First-principles data

compound  system  functional  remark  0/-1 trap level above the Si0.5Ge0.5 valence band edge [eV]  -1/-2 trap level above the Si0.5Ge0.5 valence band edge [eV]
V_Si near the interface of Si0.5Ge0.5 grown pseudomorphically on Si(001)  d = 3.4 Å into Si from interface 1, 4 bonded Si neighbours  TASK  one site in one model; the defect moves or rebonds away from this site; the same calculation in HSE06 missed its lab check  0.09  0.19